Simulation summary

DFT-PBEsol run on tetragonal NiNdSiN (space group No. 129), (110) surface, spin-unpolarized finished: surface energy = 1.66 J/m2
DFT (LDA) run on orthorhombic SnY4Te3 (space group No. 65) finished: formation energy = -1.33 eV/atom
DFT-r2SCAN run on Ba8Sb10O27 (space group R3) finished: shear modulus = 14 GPa, Young's modulus = 39 GPa
r2SCAN+rVV10 run on monoclinic HfSeS (space group No. 11), temperature: 300 finished: lattice thermal conductivity in its best direction at 300 K by the Boltzmann equation in r2SCAN = 13.29 W/(m K), mean lattice thermal conductivity with one isotope of each element at 300 K by the Boltzmann equation in r2SCAN = 9.28 W/(m K), share of the heat-carrying phonons' scattering that is by four-phonon collisions at 300 K by the Boltzmann equation in r2SCAN = 7.6 %, free path beyond which half of the heat is carried at 300 K by the Boltzmann equation in r2SCAN = 66.1 nm, lattice thermal conductivity along a at 300 K by the Boltzmann equation in r2SCAN = 12.38 W/(m K), lattice thermal conductivity along b at 300 K by the Boltzmann equation in r2SCAN = 13.29 W/(m K)
r2SCANh run on orthorhombic NiCu2TeO6 (space group No. 24) finished: band gap by r2SCANh = 2.38 eV, excess of the least direct gap over the band gap by r2SCANh = 0.04 eV
r2SCAN+rVV10 run on monoclinic NbTi5C5 (space group No. 8) finished: formation energy = -0.98 eV/atom
DFT-r2SCAN run on YMg2Pd5 (space group I4/mmm) finished: bulk modulus = 120 GPa
DFT-r2SCAN run on orthorhombic VBiCa2O6 (space group No. 36) finished: formation energy = -2.70 eV/atom
DFT-HSE06 run on cubic Si7C (space group No. 215) finished: magnetic moment = 0.00 μB/atom
r2SCAN+U run on rhombohedral chromia (Cr2O3) (space group No. 167) finished: shear modulus = 120 GPa, Young's modulus = 308 GPa [experiment: shear modulus 123.2 GPa (α-Al2O3 type (trigonal), single crystal, 293 K, Hill average, ultrasonic pulse), Young's modulus 283 GPa (bulk oxide)]
Boltzmann equation in the hybrid HSE06 run on Cu2ZnSiTe4 (space group I-4), temperature: 300 finished: mean lattice thermal conductivity at 300 K by the Boltzmann equation in HSE06 = 6.15 W/(m K), lattice thermal conductivity in HSE06 at 300 K in the worst direction = 6.05 W/(m K), ratio of the lattice thermal conductivity in HSE06 at 300 K in the best direction to that in the worst = 1.05, mean width of the phonons, as a share of their frequency, in HSE06 at 300 K = 1.3 %, share of the lattice thermal conductivity that is tunnelling between modes at 300 K by the Boltzmann equation in HSE06 = 1.41 %
r2SCAN+rVV10 run on tetragonal SnBeCu2Te4 (space group No. 121), (111) surface finished: surface energy = 0.52 J/m2
r2SCAN+rVV10 run on tetragonal In3Ba7O2 (space group No. 139), wavelength: 555, thickness: 200 finished: yellowness b* = 3, chroma C* = 5, share of sunlight that a flat surface absorbs = 56 %, transmittance of daylight through a film 200 nm thick = 0.00 %, width of the hyperbolic range of photon energy = 0.00 eV, contrast of the reflectance between polarisations at 555 nm = 3 points
DFT-r2SCAN run on CaMnSb2 (space group P4/nmm) finished: largest atomic moment = 4.11 μB, magnetisation = 0.00 T, size of the spin polarisation at Fermi level = 0.00 %, lead of parallel spins over the best other order = -311 meV per magnetic atom
DFT-r2SCAN run on orthorhombic W3B2 (space group No. 65), (041) surface finished: work function = 4.90 eV
derived from AMSET without the carriers' screening of phonons (r2SCAN's bands fitted to HSE06's, with spin-orbit coupling), and from the phonons' Boltzmann equation (r2SCAN+rVV10) run on In2GeS (space group I-42d) finished: peak figure of merit with holes at 300 K for the calculated lattice = 0.095